Calculated properties

Mg2CuGaSe4 (space group I-4) was studied in DFT (PBEsol), where its formation energy equals -0.82 eV/atom. V5Ru4Co (space group P4/mmm) was studied in DFT (PBEsol), where its formation energy equals -0.20 eV/atom. rutile TiO2 (space group P42/mnm) was studied in DFT (LDA), where its formation energy equals -3.43 eV/atom. As measured, it has a formation enthalpy of -944.6 kJ/mol (rutile, 298 K). Sr3Ge2O7 (space group I4/mmm) was studied in MACE-MPA-0 (machine-learned potential), where its formation energy equals -2.48 eV/atom. PtAgRu6 (space group P2/m) was studied in DFT (PBEsol), where its formation energy equals 0.18 eV/atom. Within DFT (PBEsol), HoCo3B2 (space group P6/mmm) is found to have a formation energy of -0.53 eV/atom. Within DFT (r2SCAN), Ti2Si (space group I4/mcm) is found to have a formation energy of -0.72 eV/atom. Within DFT (PBEsol), Sr2Zn3Ga4Si (space group P-4m2) is found to have a formation energy of -0.36 eV/atom.